At the PBEsol level, Co2 La3 Ni1 Sn3 (P-62m) (remark: without LO-TO splitting) shows a highest optical phonon frequency at Γ of 194 cm^-1.

At the r2SCAN level, Ni2Se3 (P21/m) shows an average DOS within approximately ±0.2 eV of the Fermi level of 0.689 states/eV per atom.

According to PBEsol, As4 Ca1 Co4 La1 (P4/mmm) has an incompressibility of 106 GPa.

At the TASK level, Si3GeS8 (I-42m) shows a directionally averaged hole effective mass (harmonic mean) of 0.924 mₑ.

At the mBEEF level, AlAuB4 (P6/mmm) shows a V/N of 9.3 Å³ per atom.

According to PBEsol+DMFT, Ca2 O6 Ru1 Y1 (C2/m) (remark: not the ground state) has a highest long-lived on-site d-electron moment in the paramagnetic (PM) phase of 2.395 μ_B and a max. instantaneous d moment of 2.703 μ_B.

At the HSE06 level, Mn1 O8 Re2 (P-3m1) ((0001) in-plane biaxial strain of +1%) (remark: not the ground state) shows a largest local spin magnetic moment μ_spin of 4.372 μ_B.

According to r2SCAN, MgCuSTe (P4/mmm) has a R(589 nm) of 11.31 %, a 589 nm refractive index of 1.348, an extinction coefficient κ (λ = 589 nm) of 0.753, a 193 nm refractive index of 2.028 and an extinction coefficient κ (λ = 193 nm) of 1.657.

According to HSE12, O8 Pb6 Si1 (F-43m) has a theoretical band gap Eg of 3.48 eV.

According to r2SCAN, Lu3 O14 Ta2 Y3 (C2) (+3.6% shear, axes [010] and [001]) has an average electron effective mass of 1.16 mₑ.

According to r2SCAN, rock salt ZrN has a theoretical band gap Eg of 0.00 eV. Experiment gives it a band gap of 0 eV (NaCl type, a metal, no gap).

At the DD-RSH-CAM level, C2 Cl16 Si6 (P-1) shows a theoretical minimum vertical band gap of 7.931 eV.

According to N12, Zn2TiO4 (P4122) has a theoretical minimum vertical band gap of 2.494 eV. Measurements on Zn2TiO4 (cubic inverse spinel, Fd-3m) find an optical gap of 3.44 eV (direct Tauc plot, phase assigned within multiphase powder, diffuse reflectance Tauc plot).

At the r2SCAN+SOC level, Pt7Sn (Fm-3m) shows an average DOS within approximately ±0.2 eV of the Fermi level of 0.944 states/eV per atom.

At the PBEsol level, Ni3Fe2Co3 (Pm) (remark: doubtful: the run may have ended in a false, metastable or unconverged electronic or spin state) shows a mass density of 9.344 g/cm³, an average nearest-neighbor distance of 2.427 angstrom, a lattice parameter along the a axis of 4.908 angstrom, a unit-cell edge length b of 3.964 angstrom, a lattice constant c of 8.488 angstrom and an average distance from the Ni site to its 12 nearest neighbors of 2.451 angstrom.

According to PBEsol, Cr1 Mg6 (Fm-3m) (remark: not the ground state) has a net spin moment of 0.50 μ_B/atom.